DFT results

1. Li6Rh4Pt8Ge3Si3 (space group P4/mmm): r2SCAN+rVV10 net magnetization 0.0 μB/atom
2. Cs2Ag2TiTe4 (space group P4_2/mcm): r2SCAN+rVV10 net magnetization 0.0 μB/atom
3. HfGe2O6 (space group P-31m): DFT (PBEsol) net magnetization 0.0 μB/atom
4. RbAg2AsS4 (space group P3_121): r2SCAN+rVV10 net magnetization 0.0 μB/atom
5. Hf2Nb4Ge6Sb5Te (space group P4/nmm): r2SCAN meta-GGA net magnetization 0.0 μB/atom
6. Li2Ti9N12 (space group C2/m): DFT (PBEsol) net magnetization 0.0 μB/atom
7. famatinite Cu3SbS4 (space group I-42m): HSE06 hybrid DFT net magnetization 0.0 μB/atom
8. RbAlTe2 (space group I4/mcm): r2SCAN meta-GGA net magnetization 0.0 μB/atom
9. Na2Ti3Cl8 (space group R-3m): r2SCAN+U (remark: the magnetic order is undecided) net magnetization 0.2 μB/atom
10. ordered Hf0.5Ti0.5W2 (space group F-43m): r2SCAN meta-GGA net magnetization 0.0 μB/atom
11. NaBa2ReO6 (space group Fm-3m): r2SCAN meta-GGA net magnetization 0.0 μB/atom
12. Ir2PbSn3Ge2 (space group P2_1): r2SCAN meta-GGA net magnetization 0.0 μB/atom
13. BaGd2O4 (space group Pnma): r2SCAN meta-GGA net magnetization 0.0 μB/atom
14. LaIr3 (space group R-3m): revTPSS net magnetization 0.0 μB/atom
15. Os5GaAl7 (space group I4mm): r2SCAN meta-GGA net magnetization 0.0 μB/atom
16. Pt5Ga3 (space group Pmmm): r2SCAN meta-GGA net magnetization 0.0 μB/atom